Simulation summary

Within DFT (r2SCAN), Gd2CoAl4Ge2 (space group I4/mmm) is found to have an avg. Bader vol. (Gd) of 18.7 Å³, an avg. Bader vol. (Co) of 31.9 Å³, an avg. Bader vol. (Al) of 9.4 Å³ and an avg. Bader vol. (Ge) of 29.9 Å³.
Within DFT (r2SCAN), tetragonal Sn3FeSr (space group I4mm) is found to have an avg. Bader vol. (Sr) of 20.6 Å³, an avg. Bader vol. (Fe) of 17.4 Å³ and an avg. Bader vol. (Sn) of 30.5 Å³.
Within r2SCAN+rVV10, monoclinic YBaBSe4 (space group P21/m) is found to have an avg. Bader vol. (Ba) of 27.0 Å³, an avg. Bader vol. (Y) of 15.4 Å³, an avg. Bader vol. (B) of 6.5 Å³ and an avg. Bader vol. (Se) of 31.4 Å³.
Within DFT (r2SCAN), tetragonal AlZn2Ti (space group P4/mmm) is found to have an avg. Bader vol. (Ti) of 11.4 Å³, an avg. Bader vol. (Zn) of 16.7 Å³ and an avg. Bader vol. (Al) of 14.3 Å³.
Within DFT (r2SCAN), monoclinic Ce2Te7O17Br2 (space group P2/c) is found to have an avg. Bader vol. (Ce) of 15.4 Å³, an avg. Bader vol. (Te) of 19.3 Å³, an avg. Bader vol. (Br) of 37.9 Å³ and an avg. Bader vol. (O) of 15.3 Å³.
trigonal ZnYRbCl6 (space group P-31c) was studied in r2SCAN+rVV10, where its avg. Bader vol. (Rb) equals 28.8 Å³, its avg. Bader vol. (Y) equals 13.9 Å³, its avg. Bader vol. (Zn) equals 10.4 Å³ and its avg. Bader vol. (Cl) equals 33.3 Å³.
Within r2SCAN+rVV10, monoclinic S (space group Cc) is found to have an avg. Bader vol. (S) of 26.9 Å³.
monoclinic BeCaTeO5 (space group C2/c) was studied in DFT (r2SCAN), where its avg. Bader vol. (Ca) equals 11.8 Å³, its avg. Bader vol. (Be) equals 1.5 Å³, its avg. Bader vol. (Te) equals 8.2 Å³ and its avg. Bader vol. (O) equals 13.9 Å³.